CdK2SiTe4 (space group I-42m, #121), I-42m ordering, 33% unlike pairs by AM05 (remark: doubtful: it includes the strain energy of another functional's geometry) => E_rel (reference: I-42m ordering, 100% unlike pairs) 69.96 meV atom⁻¹
SnZnNa2Se4 (space group I-42m, #121), I-42m ordering, 33% unlike pairs by MACE-MPA-0 (machine-learned potential) => E_rel (reference: I-42m ordering, 100% unlike pairs) 35.38 meV atom⁻¹
Tl2BeGeTe4 (space group I-42m, #121), I-42m ordering, 33% unlike pairs by PBEsol+D3(BJ) (remark: doubtful: it includes the strain energy of another functional's geometry) => E_rel (reference: I-42m ordering, 100% unlike pairs) 26.50 meV atom⁻¹